PET-MAD-S 1.6 (machine-learned potential) run on tetragonal Ta2Mo5 (No. 139), (101) surface, d_slab = 9.4 Å finished: specific surface energy = 3.35 J/m^2